First-principles data

Compound  Space group  Functional  Reflectance (450 nm) [%]  Reflectance (550 nm) [%]  Reflectance (633 nm) [%]  Reflectance (650 nm) [%]
LiYCuIn  F-43m  r2SCAN  42  43  44  44
CoCuSb2  P-3m1  r2SCAN  49  53  59  60
Ni2Au2Zn3  C2/m  r2SCAN  53  54  57  58
LaTaIr2Al  I-4m2  r2SCAN  47  44  50  51